According to r2SCAN, W-doped Σ11 (332)[1-10] symmetric tilt grain boundary in bcc Mo (one Mo atom replaced by solute per 0.93 nm² of GB, 3.8 Å from the boundary plane) (remark: this method missed its lab check) has an energy of the segregated solute minus that of the solute on a substitutional site in bulk Mo of 0.01 eV.
According to binary-encounter-Bethe (BEB) theory on Hartree-Fock orbitals with an ωB97M-V threshold, gaseous RhCp(PF3) (name: (cyclopentadienyl)(trifluorophosphine)rhodium) (remark: not checked against measurements; Hartree-Fock's electronic state may differ from DFT's; a ground state's spin is unsure) has a maximum total electron-impact ionization cross section of 20.9 Å² and an energy of the electron-impact ionisation cross-section maximum of 86 eV.
At the DD-PBE0 on HSE06 geometries level, an antimony-vacancy complex in diamond cubic Si (charge 0, spin 1/2, about Cs symmetry, nucleus: Si with 4 Si at 2.35 to 2.36 Å, 3.83 Å from the atom with the most spin, mean of 2 alike) (remark: the ground state is unsure) shows a local spin population from Voronoi analysis of 0.035 electrons.
According to r2SCAN, a Ga atom (bonded to 4 O; 3.26 Å from the defect) at an O vacancy holding one H (charge +1; as H on metal; the missing O was bonded to 3 In and 1 Ga; nearest metals In at 1.9 Å, In at 2.1 Å, Ga at 2.4 Å, In at 2.4 Å and Ga at 3.3 Å) in amorphous form of InGaZnO<sub>4</sub> (remark: such values missed their lab check; a learned potential made the glass; includes a lasting rearrangement of the glass) has a C_Q (e²qQ/h) of ⁷¹Ga of 19.8 MHz and an asymmetry η<sub>Q</sub> of the quadrupole coupling tensor of 0.53.
According to r2SCAN+rVV10, the reaction Sr-O + H2O → Sr-OH + H-O of one molecule with one Sr-O bond in amorphous SrTiO<sub>3</sub> network (at one 2.59 Å bond picked as typical, with the attacked Sr bonded to 7 O, and the leaving O to 1 Ti and 3 Sr at angles of 106°, 110° and 118° to the bond, in the product) (remark: a learned potential made the glass; other bonds change too; the attacked bond doesn't fully break) has a distance between the attacked Sr and the leaving O of 2.77 Å, a d(Sr–O) between the attacked atom and the O from the molecule of 2.88 Å, a distance d(O–H) between the molecule's O and the H being transferred of 1.60 Å and a distance between the leaving-group oxygen and the transferring hydrogen of 1.01 Å.
According to HSE06, La+Ta co-substituted ZrO<sub>2</sub> with the tetragonal P42/nmc structure (cation-site fractions: 3.12% La, 3.12% Ta) (zero pressure, one Zr<sub>30</sub>LaTaO<sub>64</sub> SQS) (remark: not checked against measurements) has a pseudocubic short-axis length of 5.090 Å, a b<sub>pc</sub> (a<sub>pc</sub> ≤ b<sub>pc</sub> ≤ c<sub>pc</sub>) of 5.094 Å and a longest pseudocubic lattice parameter of 5.239 Å.
According to transition-state theory on r2SCAN+rVV10, the reaction Si(OH)(OtBu)3 → C12H27O4Si* + H* (by O-H scission; Si(OH)(OtBu)3 = tris(tert-butoxy)(hydroxy)silane) on clean (0001) facet of Ru (A = 1.01 nm², P = 10 Pa) (remark: this method missed its lab check on sticking probabilities; crowded by its periodic images; with estimated vibrations) has an Arrhenius activation energy of the reaction from the adsorbed state at 250 °C of 0.25 eV, a base-10 logarithm of the Arrhenius A factor for reaction from the adsorbed precursor state in s⁻¹ at 250 °C of 12.1, a log10 k<sub>fwd</sub> (k<sub>fwd</sub> in s⁻¹, adsorbed reactant) at 250 °C of 9.7, a log10 of the reverse rate constant in s⁻¹ at 250 °C of 0.4 and a log10 of the reactive sticking probability at 250 °C of 0.0.
At the PBEsol + Landauer transport level, interstitial-C-containing asymmetric Σ27 GB in bcc W, planes (1 -4 1)/(-11 -4 5), misorientation angle 35.4° (site no. 2 of 77 in order of increasing energy from a machine-learning potential, 0.78 solutes per nm²) (remark: the same calculation in r2SCAN missed its lab check on pure metals' clean boundaries) shows an additional specific resistance due to the solute of 0.109 fΩ m², an AR of 1.47 fΩ m², a ⟨R⟩ for electrons impinging from the (1 -4 1) grain of 58.4 %, a ⟨R⟩ for electrons impinging from the (-11 -4 5) grain of 57.6 % and a Landauer–Büttiker conductance per unit area of 0.3939 ×10¹⁵ S/m².